TiO2 (α-PbO2 prototype, 8 f.u.) with 2 Y-for-Ti and 1 Mo-for-Ti substitutions, most stable configuration found, fully relaxed cell by LDA (remark: the same calculation in r2SCAN+rVV10 missed its lab check; the α-PbO2-type cell is partly reconstructed; these methods wrongly put other TiO2 phases below rutile; the α-PbO2-type cell's phonons weren't tested) => energy relative to the rutile phase -229.8 meV per formula unit
TiO2 (anatase, 8 f.u.) with In on 1 of the Ti sites and 1 H in interstitial positions, most stable configuration found, fully relaxed cell by LDA (remark: the same calculation in r2SCAN+rVV10 missed its lab check; these methods wrongly put other TiO2 phases below rutile) => energy relative to the rutile phase 17.3 meV per formula unit
aluminum- and molybdenum-doped TiO2 anatase (2 Al and 1 Mo in place of titanium in 8 formula units), most stable configuration found, fully relaxed cell by r2SCAN+rVV10 (remark: this method missed its lab check; these methods wrongly put other TiO2 phases below rutile) => energy relative to the rutile phase 15.8 meV per formula unit
TiO2 (anatase, 8 f.u.) with La on 2 of the Ti sites and F on 2 of the O sites, most stable configuration found, fully relaxed cell by LDA (remark: the same calculation in r2SCAN+rVV10 missed its lab check; the rutile cell is partly reconstructed; the anatase cell is partly reconstructed; these methods wrongly put other TiO2 phases below rutile) => energy relative to the rutile phase -180.7 meV per formula unit